Computed values

r²SCAN+rVV10 gives a V (100) contact to 1L-Bi₂Te₃ (remark: the sheet didn't stay whole) a work of adhesion W_adh for rigid separation of 4.24 J/m², an interface distance d of 1.84 Å, a contact work function of 3.87 eV and a vacuum-level shift ΔE_vac upon sheet adsorption of 0.828 eV.